Simulation summary

r2SCAN run on Cu (space group Fm-3m, cubic), Rh-F pair (Rh on Cu's site and F on Cu's site), supercell of 108 sites, pair 2.93 Å apart on sites 2.53 Å apart, no host atom adjacent to both (remark: this method missed its lab check on indium's pairs in Cu and Ag) finished: E_bind (> 0 attractive, < 0 repulsive) = -0.101 eV